Simulation summary

formula  symmetry  system  theory  v$_{F}$ (Fermi-surface average) [×10⁵ m/s]
orthorhombic Sc$_{3}$Cu$_{4}$Ge$_{4}$  Immm, orthorhombic  r2SCAN-relaxed structure, a < b < c  LAK  6.06